Calculated properties

1. Rb₂CdPbTe₄ in P4/nbm: r²SCAN formation energy -0.73 eV/atom
2. CrAg5 in Cmmm: MACE-MPA-0 (machine-learned potential) formation energy 0.17 eV/atom